With r²SCAN, we obtain for Pb5SnZnS7 [R3m, No. 160] an orientationally averaged effective hole mass (harmonic average) of 0.573 m₀. With MACE-MPA-0 (machine-learned potential), we obtain for Li2Ta2SeTe3 [P3m1, No. 156] an atomic volume of 21.5 Å3/atom.